{"formula": "AgO", "sg": "P42/mmc", "xc": "r2SCAN meta-GGA", "remark": "without LO-TO splitting", "highest phonon wavenumber at q = 0 (without LO–TO splitting) [cm⁻¹]": 469}